DFT results

Within r2SCAN+SOC, a neutral Ti-on-Ge antisite (next to 5 Ge, 2 Mo and 3 Ti) in TiMo2Ge6 [C222] (36-atom cell) is found to have a DOS near EF (about ±0.4 eV) of 0.374 states/eV per atom.
Within DFT (r2SCAN), CaYNi2As2 [P63/mmc, no. 194] is found to have a DOS near EF (about ±0.4 eV) of 0.502 states/eV per atom.